DFT results

compound, symmetry, case, method, result
VMoB2, Cm, -, GAM, density of states within about 0.4 eV of the Fermi level 0.449 states/eV per atom
BaSrZrTaO6, P4/nmm, "[001], [110] shear strain component = +2.25%", rev-vdW-DF2, density of states within about 0.4 eV of the Fermi level 0.196 states/eV per atom
ZnCuAl4O8, F-43m, -, SCAN, density of states within about 0.4 eV of the Fermi level 0.222 states/eV per atom; spin polarisation near the Fermi level -98.45 %; largest spin moment on one atom 0.651 μB
TaMoCN, P3m1, P3m1 atomic arrangement with 12% mixed pairs, PBEsol, density of states within about 0.4 eV of the Fermi level 0.320 states/eV per atom